Computed values

G₀W₀@r²SCAN (with r²SCAN's spin-orbit coupling added) predicts that In$_{5}$As$_{3}$Se$_{3}$ (Pmm2) has a theoretical least direct gap by G0W0 with spin-orbit coupling of 1.03 eV and a theoretical excess of the least direct gap over the band gap by G0W0 with spin-orbit coupling of 0.03 eV.

G₀W₀@r²SCAN predicts that orthorhombic CaTiO3 (Pnma) has a theoretical least direct gap by G0W0 with spin-orbit coupling of 4.28 eV and a theoretical excess of the least direct gap over the band gap by G0W0 with spin-orbit coupling of 0.00 eV.

G₀W₀@r²SCAN (with r²SCAN's spin-orbit coupling added) gives orthorhombic MgGeN2 (Pna21) a theoretical least direct gap by G0W0 with spin-orbit coupling of 4.63 eV and a theoretical excess of the least direct gap over the band gap by G0W0 with spin-orbit coupling of 0.00 eV.

G₀W₀@r²SCAN (with r²SCAN's spin-orbit coupling added) predicts that CaFe2O4-type strontium yttrate has a theoretical least direct gap by G0W0 with spin-orbit coupling of 6.05 eV and a theoretical excess of the least direct gap over the band gap by G0W0 with spin-orbit coupling of 0.00 eV.

G₀W₀@r²SCAN (with r²SCAN's spin-orbit coupling added) gives the strontium hafnium nitride SrHfN$_{2}$ (P4/nmm) a theoretical least direct gap by G0W0 with spin-orbit coupling of 2.79 eV and a theoretical excess of the least direct gap over the band gap by G0W0 with spin-orbit coupling of 0.00 eV.